Computed values

| Compound | Space group | Case | Theory | Remark | Q (V_Ti mechanism, equilibrium, Ti-rich, from the most stable site) [eV] | Si-rich equilibrium activation enthalpy of diffusion via V_Ti, with its most stable site as the zero of energy [eV] |
|---|---|---|---|---|---|---|
| titanium disilicide | Cmcm | zirconium impurity atoms dissolved, chemical-potential range limited by precipitation of the pure elements or by vacancies forming spontaneously, without other compounds as competing phases | r2SCAN | this method missed its lab check; this route is in doubt | 8.17 | 6.76 |